Compound, Case, Theory, Remark, Result
reaction [MoO₂(OH)₂(H₂O)] + C₃H₆O₃ ⇌ [MoO₂(C₃H₅O₃)(OH)(H₂O)] + H₂O in aqueous solution, "ligand, in any protonation state: L-lactate", ωB97M-V/SMD//B3LYP-D4 with 12 explicit outer waters, "not checked against measurements, and ωB97M-V/SMD's mean absolute error on binding constants is 1.8 log units", log10 of the equilibrium constant at 25 °C 6.0; standard Gibbs energy of reaction at 25 °C -34.0 kJ/mol
wz-GaN with a cation-site Yb concentration of 25%, "cell and ions relaxed to zero stress, single Ga₃₆Yb₁₂N₄₈ SQS cell", r2SCAN, not checked against measurements, electromechanical coupling kt² 7.5 %
Ti(NH₃)F₂* → Ti(NH₂)F₂* + H* on N/Ti-terminated TiN(100), -, harmonic transition-state theory on RPBE//rev-vdW-DF2, "the barrier may be too low, as DFT didn't follow the whole path", "log10 of the forward rate constant in s⁻¹ (200 °C) 6.2; log10 of the forward rate constant in s⁻¹ (300 °C) 7.3; log10 of the forward rate constant in s⁻¹ (400 °C) 8.0; log10 of the backward rate constant in s⁻¹ (300 °C, per site at unit coverages) 7.3"
sinoite (disilicon dinitride oxide), "Al_Si defect, charge +1, spin 1, about C1 symmetry, nucleus: N with 2 Si at 1.76 to 1.77 Å and 1 Al at 1.90 Å, with the most spin, mean of 2 alike", HSE06, -, net p spin on the atom (in its PAW sphere) 0.490 electrons
perovskite polymorph of BaSnO₃, "(111)-oriented single-domain R3̄c film, misfit strain u_m = 0%, pseudocubic axes ordered a ≤ b ≤ c, 0 K, fixed-strain boundary conditions", PBEsol, "not checked against measurements; its symmetry isn't settled; the gap is narrow, which makes responses unsure", mean static permittivity 21.4; static permittivity normal to the film 22.2; static permittivity along a 21.4; static permittivity along b 21.4; static permittivity along c 21.4
gas-phase dissociative electron attachment e⁻ + Si(tBu)Cl3 → Si(tBu)Cl2 + Cl⁻, -, ωB97M-V//ωB97X-D3(BJ), not checked against measurements, thermochemical threshold energy at 0 K 1.30 eV
Ga-doped tetragonal (P42/nmc) Hf₀.₅Zr₀.₅O₂ with Ga on 12.5% of cation sites and compensating vacancies on 3.12% of O sites, "cell and ions relaxed to zero stress, single Hf₁₄Zr₁₄Ga₄O₆₂ SQS cell", HSE06, "the same calculation in r2SCAN+rVV10 missed its lab check; the tetragonal cell is distorted, and is tetragonal only on average", mean static permittivity (at fixed strain) 26.5; lowest principal static permittivity (at fixed strain) 22.0; middle principal static permittivity (at fixed strain) 27.4; highest principal static permittivity (at fixed strain) 30.1
interfacial Sb in the Cu(111)/Si₃N₄(0001) coincidence interface (beta polymorph of Si₃N₄), "areal solute density 1/0.50 nm⁻², commensurate 9:1 surface cells, θ = 0°, ε(Si₃N₄) = -0.3%, -0.3%", r2SCAN, "not checked against measurements; an idealized interface, with no sites tried inside the Si3N4; the conductor would break within itself first; the fracture surfaces are metastable", free-surface segregation energy from a substitutional site in bulk Cu (negative if bound) (solute on the Cu fracture surface) -2.26 eV
Σ75 (7-51)[11-2] symmetric tilt grain boundary in rock-salt ZrN, -, PBEsol + Landauer transport, the same calculation in r2SCAN missed its lab check on pure metals' clean boundaries, specific resistance 1.09 fΩ m²; mean electron reflection probability 55.3 %; Landauer conductance per area 0.5066 ×10¹⁵ S/m²
a free-standing (001) film of 2 cation layers cut from non-polar orthorhombic (Pbcn) HfO2, "indexed on a 4.9 × 5.7 × 5.2 Å cell, bare", PBEsol on r²SCAN+rVV10 geometries, not checked against measurements, energy of the crystal that it was cut from relative to the bulk monoclinic (P21/c) phase 133.1 meV per cation
"methylated amorphous SiO2 (a model of SiOCH), with 2.8 Si-CH3 and 1.4 OH per nm², carrying the product of O-H* + MoCl5 → O-MoCl4* + HCl", "reaction MoCl4* + H2 → MoHCl3* + HCl, 1.45 nm² cell", r²SCAN+rVV10, not checked against measurements; one patch of a glass that a learned potential made; the reference surface relaxed to a lower form; the slab may have a lower form, reaction energy (from the separated reactants to the separated products) 0.86 eV
aqueous cleavage of the Ge-H bond of GeH(GeH3)2-H (a cluster model of germanium) by water (helped by NH3), "direct mechanism with no adduct intermediate, 3 additional explicit waters, etchant concentration 1 mol/L", PBE0-D3(BJ)/SMD//B3LYP-D4, this method missed its lab check; ωB97M-V's barriers for Ge and SiGe are far above those from measured etch rates, "Gibbs energy barrier at 25 °C (largest rise from the reactants or any minimum reached first) 137.4 kJ/mol; log10 of the Eyring rate per bond in s⁻¹ (25 °C, 1 mol/L of etchant) -11.3"